G0W0@r²SCAN, before the exciton run on aluminum phosphate in I-4, #82 finished: theoretical G₀W₀ quasiparticle gap (excitonic effects neglected) = 9.77 eV
G0W0@r²SCAN, before the exciton run on α-BiB3O6 in C2 finished: theoretical G₀W₀ quasiparticle gap (excitonic effects neglected) = 6.38 eV
G0W0@r²SCAN, before the exciton run on cesium calcium chloride in R-3c, #167 finished: theoretical G₀W₀ quasiparticle gap (excitonic effects neglected) = 8.56 eV
G0W0@r²SCAN, before the exciton run on lithium hydrogen sulfate in P1, #1 finished: theoretical G₀W₀ quasiparticle gap (excitonic effects neglected) = 10.03 eV
G0W0@r²SCAN, before the exciton run on AsK2O6V in P1, #1 finished: theoretical G₀W₀ quasiparticle gap (excitonic effects neglected) = 5.66 eV
G0W0@r²SCAN, before the exciton run on AsLa2LiO6 in R-3, #148 finished: theoretical G₀W₀ quasiparticle gap (excitonic effects neglected) = 7.03 eV
G0W0@r²SCAN, before the exciton run on Rb3S4Ta in I-43m, #217 finished: theoretical G₀W₀ quasiparticle gap (excitonic effects neglected) = 4.62 eV
G0W0@r²SCAN, before the exciton run on KPSZn2 in I4mm, #107 finished: theoretical G₀W₀ quasiparticle gap (excitonic effects neglected) = 3.15 eV
G0W0@r²SCAN, before the exciton run on BeC2N4Sr in I-42d, #122 finished: theoretical G₀W₀ quasiparticle gap (excitonic effects neglected) = 6.88 eV
G0W0@r²SCAN, before the exciton run on potassium hexachlorohafnate in P2_1/c, #14 finished: theoretical G₀W₀ quasiparticle gap (excitonic effects neglected) = 7.50 eV
G0W0@r²SCAN, before the exciton run on Br4GaRb in I4_1/a, #88 finished: theoretical G₀W₀ quasiparticle gap (excitonic effects neglected) = 6.13 eV
G0W0@r²SCAN, before the exciton run on BaHg2O4Sr in R-3m, #166 finished: theoretical G₀W₀ quasiparticle gap (excitonic effects neglected) = 4.63 eV
G0W0@r²SCAN, before the exciton run on Li2BeF4 in Fd-3m finished: theoretical G₀W₀ quasiparticle gap (excitonic effects neglected) = 14.72 eV
G0W0@r²SCAN, before the exciton run on orthorhombic strontium stannate in Pnma, #62 finished: theoretical G₀W₀ quasiparticle gap (excitonic effects neglected) = 4.20 eV
G0W0@r²SCAN, before the exciton run on yttrium oxybromide in P4/nmm, #129 finished: theoretical G₀W₀ quasiparticle gap (excitonic effects neglected) = 6.90 eV
G0W0@r²SCAN, before the exciton run on Cu3La3Sb4 in I-43d, #220 finished: theoretical G₀W₀ quasiparticle gap (excitonic effects neglected) = 0.61 eV
G0W0@r²SCAN, before the exciton run on AgCl6V in R-3, #148 finished: theoretical G₀W₀ quasiparticle gap (excitonic effects neglected) = 0.93 eV
G0W0@r²SCAN, before the exciton run on Ba2O8Si2Zr in P4bm, #100 finished: theoretical G₀W₀ quasiparticle gap (excitonic effects neglected) = 7.09 eV
G0W0@r²SCAN, before the exciton run on CaN4P2 in P2_1, #4 finished: theoretical G₀W₀ quasiparticle gap (excitonic effects neglected) = 6.50 eV
G0W0@r²SCAN, before the exciton run on Ba(NH2)2 in C2/m finished: theoretical G₀W₀ quasiparticle gap (excitonic effects neglected) = 4.67 eV
G0W0@r²SCAN, before the exciton run on gugiaite (BeCa2O7Si2) finished: theoretical G₀W₀ quasiparticle gap (excitonic effects neglected) = 8.31 eV
G0W0@r²SCAN, before the exciton run on lithium calcium germanate in I-42m, #121 finished: theoretical G₀W₀ quasiparticle gap (excitonic effects neglected) = 7.33 eV
G0W0@r²SCAN, before the exciton run on Bi2S3Se2Sn2 in P-3m1, #164 finished: theoretical G₀W₀ quasiparticle gap (excitonic effects neglected) = 0.62 eV
G0W0@r²SCAN, before the exciton run on barium nitride hydride in R-3m, #166 finished: theoretical G₀W₀ quasiparticle gap (excitonic effects neglected) = 2.09 eV
G0W0@r²SCAN, before the exciton run on Cs2NaTe4V in C2, #5 finished: theoretical G₀W₀ quasiparticle gap (excitonic effects neglected) = 1.79 eV
G0W0@r²SCAN, before the exciton run on Cs3O3PS in P2_1/m, #11 finished: theoretical G₀W₀ quasiparticle gap (excitonic effects neglected) = 6.29 eV
G0W0@r²SCAN, before the exciton run on Li2SeO4·H2O in P2_1, #4 finished: theoretical G₀W₀ quasiparticle gap (excitonic effects neglected) = 8.30 eV
G0W0@r²SCAN, before the exciton run on Cs2H6NaSc in Fm-3m, #225 finished: theoretical G₀W₀ quasiparticle gap (excitonic effects neglected) = 5.80 eV
G0W0@r²SCAN, before the exciton run on potassium dititanate in C2/m, #12 finished: theoretical G₀W₀ quasiparticle gap (excitonic effects neglected) = 5.90 eV
G0W0@r²SCAN, before the exciton run on xenotime-type lanthanum phosphate finished: theoretical G₀W₀ quasiparticle gap (excitonic effects neglected) = 8.54 eV
G0W0@r²SCAN, before the exciton run on hafnium nitride bromide in Pmmn, #59 finished: theoretical G₀W₀ quasiparticle gap (excitonic effects neglected) = 3.51 eV
G0W0@r²SCAN, before the exciton run on cesium zirconium chloride in Fm-3m, #225 finished: theoretical G₀W₀ quasiparticle gap (excitonic effects neglected) = 6.50 eV